Task: estimate the HSE result for the Ta–vacancy complex (Ta_{Zr}–V_{O}) in monoclinic zirconium dioxide (space group P21/c) (lowest-energy structure taken separately for each charge) (remark: the supercell may bias an open shell's anisotropy; not checked against measurements).
Answer: transition level above the valence band top at a hydrostatic volume change of -1.5% (0/-1) 4.919 eV, transition level above the valence band top at a hydrostatic volume change of +1.5% (0/-1) 4.913 eV, transition level above the valence band top at -2% biaxial strain in the (001) plane (0/-1) 5.113 eV, transition level above the valence band top at +2% biaxial strain in the (001) plane (0/-1) 4.776 eV, transition level above the valence band top at -1% strain under uniaxial stress along [100] (0/-1) 4.940 eV and transition level above the valence band top at +1% strain under uniaxial stress along [100] (0/-1) 4.874 eV

Task: estimate the HSE result for the Zr–H complex (Zr_{Ga}–H_{i}) in beta-gallium(III) oxide (lowest-energy structure taken separately for each charge) (remark: the pair may not be bound; not checked against measurements).
Answer: transition level above the valence band top at a hydrostatic volume change of -1.5% (+2/0) 3.810 eV, transition level above the valence band top at a hydrostatic volume change of +1.5% (+2/0) 3.801 eV, transition level above the valence band top at -2% biaxial strain in the (001) plane (+2/0) 3.871 eV, transition level above the valence band top at +2% biaxial strain in the (001) plane (+2/0) 3.652 eV, transition level above the valence band top at -1% strain under uniaxial stress along [100] (+2/0) 3.823 eV and transition level above the valence band top at +1% strain under uniaxial stress along [100] (+2/0) 3.788 eV

Task: estimate the HSE result for the Ti–N complex (Ti_{Si}–N_{i}) in 4H-silicon carbide (lowest-energy structure taken separately for each charge) (remark: the spin is unsure; its two charges lie on unlike sites or axes; not checked against measurements).
Answer: transition level above the valence band top at a hydrostatic volume change of -1.5% (+1/0) 0.582 eV, transition level above the valence band top at a hydrostatic volume change of +1.5% (+1/0) 0.536 eV, transition level above the valence band top at -1% strain under uniaxial stress along [100] in the most favourable orientation (+1/0) 0.524 eV and transition level above the valence band top at +1% strain under uniaxial stress along [100] in the most favourable orientation (+1/0) 0.346 eV

Q: What does HSE give for the Se–H complex (Se_{Si}–H_{i}) in diamond cubic silicon (space group Fd-3m) (lowest-energy structure taken separately for each charge)?
A: The transition level above the valence band top at a hydrostatic volume change of -1.5% (+1/0) is 1.096 eV and the transition level above the valence band top at a hydrostatic volume change of +1.5% (+1/0) is 1.115 eV.